Relaxed structures from a DFT study of an ordered monolayer of the phosphonic acid C12H11O3P (R-PO(OH)2 → RPO3H* + ½ H2, R = biphenyl-4-yl) on bare Cu(100)

They can include metastable forms, forms that only their symmetry keeps from distorting, and reference structures, such as a clean host or a free molecule. Many lattices were held, and may come from another functional. Learned potentials proposed many of the starting structures, and made any amorphous part.

A slab (24 C, 32 Cu, 20 H, 6 O and 2 P atoms), relaxed in rev-vdW-DF2 with the first 16 atoms held:
84
Lattice="-5.035 5.035 0 -5.035 -5.035 0 0 0 36" pbc="T T F"
Cu -3.776 -3.776 1
Cu -6.294 -1.259 1
Cu -3.776 -1.259 1
Cu -1.259 -1.259 1
Cu -6.294 1.259 1
Cu -3.776 1.259 1
Cu -1.259 1.259 1
Cu -3.776 3.776 1
Cu -5.035 -2.518 2.78
Cu -2.518 -2.518 2.78
Cu -7.553 0 2.78
Cu -5.035 0 2.78
Cu -2.518 0 2.78
Cu 0 0 2.78
Cu -5.035 2.518 2.78
Cu -2.518 2.518 2.78
Cu -6.286 -1.258 4.615
Cu -3.8 -1.251 4.645
Cu -8.819 -1.235 4.645
Cu -3.785 1.241 4.638
Cu -1.265 1.243 4.61
Cu -8.812 1.251 4.615
Cu -6.278 1.264 4.61
Cu -6.276 3.785 4.637
Cu -7.54 -2.522 6.33
Cu -7.547 2.506 6.329
Cu -5.026 -5.018 6.446
Cu -5.052 -0.009 6.446
Cu -5.03 -2.494 6.473
Cu -7.576 -0.004 6.474
Cu -2.563 -0.044 6.488
Cu -4.99 2.563 6.489
O -5.248 -3.701 8.151
O -6.369 0.216 8.15
O -2.228 -0.218 8.536
O -4.818 2.23 8.538
H -2.137 -1.742 9.078
P -1.379 0.952 9.086
P -5.988 1.382 9.087
H -3.291 2.136 9.078
O -2.312 2.2 9.365
O -7.236 2.315 9.365
H -4.668 -1.113 9.719
H -8.952 -0.364 9.722
C -4.825 -0.571 10.655
C -9.499 -0.213 10.657
C -0.658 0.469 10.651
C -5.51 0.657 10.651
H -3.774 -2.034 11.806
H -8.04 -1.269 11.809
C -4.332 -1.095 11.846
C -8.98 -0.712 11.848
C -1.334 0.676 11.862
H -2.279 1.226 11.874
C -5.725 1.326 11.864
H -6.277 2.27 11.878
C -4.523 -0.424 13.07
C -0.798 0.192 13.052
C -5.247 0.785 13.055
C -4.622 4.504 13.07
H -3.838 -3.023 13.647
H -7.062 -1.222 13.655
H -1.326 0.4 13.985
H -5.462 1.308 13.989
C -4.004 -0.973 14.346
C -4.079 3.981 14.346
C -3.704 -2.342 14.49
C -7.747 -1.356 14.495
H -3.997 0.935 15.382
H -5.992 3.974 15.375
C -3.822 -0.139 15.466
C -4.918 3.799 15.462
C -3.28 -2.861 15.715
C -7.232 -1.779 15.722
H -6.164 -1.992 15.815
H -8.102 1.106 15.804
C -3.403 -0.658 16.69
C -4.404 3.38 16.688
C -3.144 -2.024 16.825
C -8.073 -1.914 16.829
H -3.274 0.016 17.541
H -5.081 3.25 17.536
H -2.826 -2.436 17.787
H -7.665 -2.231 17.792
